DFT results

When B4Ta3Zr (space group Pmm2, orthorhombic) is calculated with DFT (r2SCAN) (remark: metallic, and in good metals electrons carry most of the heat), the Wiedemann–Franz electronic thermal conductivity at 300 K is 46 W/mK, the bulk-to-shear modulus ratio is 1.30, the v_l is 6.66 km/s, the transverse sound velocity is 4.10 km/s, the mean sound speed is 4.53 km/s, the Θ_D is 593 K and the glass limit of κ_lat is 1.6 W/mK.
We ran hybrid DFT (HSE06) on Bi2I2SeTe (space group Pm, monoclinic) and found that its calculated smallest direct gap is 2.00 eV, its calculated electronic band gap E_g with SOC included is 0.79 eV and its calculated direct band gap with SOC is 0.92 eV.
We ran r2SCAN+rVV10 on CsPS4Zn (space group P2_1/m, monoclinic) and found that its energy above the convex hull is 52 meV per atom, its cohesive energy (E_coh) is 3.45 eV per atom and its crystallographic density D_x is 3.18 g/cm3.
When Ca3Ir2Zn (space group R-3c, rhombohedral) is calculated with DFT (r2SCAN), the hyperbolic window width is 0.01 eV and the mean interband ε″ (800–2500 nm) is 12.
When PbS3Tl2 (space group Immm, orthorhombic) is calculated with r2SCAN+rVV10, the calculated band gap E_g is 0.0 eV.
When FeNi3 (space group P-6m2, hexagonal) is calculated with DFT (r2SCAN), the g(E_F) is 0.75 per eV per atom.
When BiPd15Sc4 (space group P4/mmm, tetragonal) is calculated with DFT (r2SCAN), the V/N is 16 Å^3/atom.
When As4SeSn5 (space group C2/m, monoclinic) is calculated with hybrid DFT (HSE06), the calculated band gap E_g is 0.0 eV.
When AlO24P6Ta3 (space group R3, rhombohedral) is calculated with r2SCAN shifted to the HSE06 gap, the refractive index at 589 nm (E ⊥ c) is 1.73 and the refractive index at 589 nm for light polarized along c is 1.72.
We ran DFT (r2SCAN) on Ag2ZnIn (space group P4/mmm) and found that its N_4d(E_F) of Ag in states/(eV·Ag atom) is 0.037, its N_3d(E_F) of Zn in states/(eV·Zn atom) is 0.003, its N_5s(E_F) of In in states/(eV·In atom) is 0.11 and its N_5p(E_F) of In in states/(eV·In atom) is 0.27.
We ran DFT (r2SCAN) on TaVGe4 (space group C2/m) and found that its V/N is 15 Å^3/atom.
When AgCl6Cs2Ru (space group Fm-3m, cubic) is calculated with hybrid DFT (HSE06), the calculated smallest direct gap is 2.10 eV.